Computed values

When the solute Mo on the (111) surface of Rh (space group Fm-3m) (unreconstructed, with the B step (close-packed, with a triangular microfacet), on the vicinal (332) surface with terraces 12.3 Å wide, one Mo per 8.0 Å of step, relative to Mo in place of a top-layer Rh atom in the terrace's middle) is calculated with LDA on rescaled PBEsol geometries (remark: not checked against measurements), the substitutional site energy at a step-edge Rh position is 0.06 eV, the substitutional site energy at a surface-layer Rh position at the step bottom is -0.43 eV, the site energy E_site as an adatom attached to the step edge (bulk reference for the extra host Rh atom) is 0.91 eV and the E_site (solute adatom on the terrace, μ_Rh = E_bulk per atom) is 1.95 eV.